{"formula": "cubic CaPb3", "sg": "Pm-3m", "xc": "DFT (PBEsol)", "remark": "doubtful: the cell and its end members may not have kept one structure", "enthalpy of mixing ΔH_mix with respect to pure Fm-3m calcium and Fm-3m lead [meV per atom]": -355.4}